Simulation summary

Formula, System, Functional, Remark, Result
the reaction Ta(CH3)3Cl2* + H* → Ta(CH3)3Cl* + HCl* on Al-terminated Al3Ta(110), -, harmonic transition-state theory on r2SCAN+rVV10//rev-vdW-DF2, "the same calculation in rev-vdW-DF2 missed its lab check on barriers; only an estimate, as no saddle converged", "log10 of the backward rate constant in s⁻¹ (300 °C, per site at unit coverages) 3.2"
dissociation of adsorbed Al(CH3)Br into adsorbed Al(CH3) and Br on Mo(110), -, harmonic transition-state theory on RPBE//rev-vdW-DF2, -, "log10 of the backward rate constant in s⁻¹ (300 °C, per site at unit coverages) 9.1"
the reaction AlHF* → AlH* + F* on Al/Rh-terminated RhAl(110), -, harmonic transition-state theory on r2SCAN+rVV10//rev-vdW-DF2, the same calculation in rev-vdW-DF2 missed its lab check on barriers, "log10 of the backward rate constant in s⁻¹ (300 °C, per site at unit coverages) 10.3"
dissociation of adsorbed ZnCl2 into adsorbed ZnCl and Cl on W(110), -, harmonic transition-state theory on RPBE//rev-vdW-DF2, no saddle was found on the path; a reactant or product has no intact minimum, "log10 of the backward rate constant in s⁻¹ (300 °C, per site at unit coverages) 7.8"
reaction TiBr4* + SiH3* → TiBr3* + SiH3Br* on Si-terminated C49-TiSi2(021) (axes a < c < b), -, harmonic transition-state theory on r2SCAN+rVV10//rev-vdW-DF2, "the same calculation in rev-vdW-DF2 missed its lab check on barriers; the surface itself rearranges; the barrier may be too low, as DFT didn't follow the whole path; DFT didn't follow the whole path", "log10 of the backward rate constant in s⁻¹ (300 °C, per site at unit coverages) 5.4"
elementary step Al(C2H5)3I* → Al(C2H5)2I* + C2H5* on Al3Sc(111) with mixed Al/Sc termination, -, harmonic transition-state theory on optB88-vdW//rev-vdW-DF2, "the same calculation in rev-vdW-DF2 missed its lab check on barriers; an adsorbate has partly split; no saddle, as the path falls straight to the products", "log10 of the backward rate constant in s⁻¹ (300 °C, per site at unit coverages) 3.3"
the reaction SiFCH3* → CH3* + SiF* on Si-terminated tetragonal MoSi2(112), -, harmonic transition-state theory on r2SCAN+rVV10//rev-vdW-DF2, the same calculation in rev-vdW-DF2 missed its lab check on barriers; the surface itself rearranges, "log10 of the backward rate constant in s⁻¹ (300 °C, per site at unit coverages) 1.2"
reaction Al(acac)(CH3)* → Al(acac)* + CH3* on Al-terminated θ-CuAl2(001), acac: acetylacetonate, harmonic transition-state theory on optB88-vdW//rev-vdW-DF2, the same calculation in rev-vdW-DF2 missed its lab check on barriers; the surface itself rearranges, "log10 of the backward rate constant in s⁻¹ (300 °C, per site at unit coverages) 6.0"
reaction RuCl4* + AlCl3* → AlCl4* + RuCl3* on the Al-terminated RuAl(100) surface, -, harmonic transition-state theory on rev-vdW-DF2, "this method missed its lab check on barriers; a bond is so stretched that an adsorbate may be little more than its pieces; close to its periodic image, so may depend on the cell's size", "log10 of the backward rate constant in s⁻¹ (300 °C, per site at unit coverages) 0.0"
elementary step SiClI3* → SiClI2* + I* on the Si-terminated (210) surface of TiSi (cell with b < c < a), -, harmonic transition-state theory on RPBE//rev-vdW-DF2, it probably has a faster way to split, "log10 of the backward rate constant in s⁻¹ (300 °C, per site at unit coverages) 3.9; log10 of the reaction probability per collision from the gas (300 °C) -0.6"
reaction Ti(Cp)* + H* → Ti* + CpH* on N/Ti-terminated TiN(100), -, harmonic transition-state theory on rev-vdW-DF2, this method missed its lab check on barriers, "log10 of the backward rate constant in s⁻¹ (300 °C, per site at unit coverages) 11.8"
adsorbed H2O + adsorbed Cl → adsorbed HCl + adsorbed OH on Al-terminated Al3Ti(110), -, harmonic transition-state theory on r2SCAN+rVV10//rev-vdW-DF2, the same calculation in rev-vdW-DF2 missed its lab check on barriers, "log10 of the backward rate constant in s⁻¹ (300 °C, per site at unit coverages) 9.9"